When Sc₆ZnHg₂Al₃ (space group Cmmm) is calculated with r2SCAN, the avg. distance from Hg to its 8 NNs is 2.979 Å.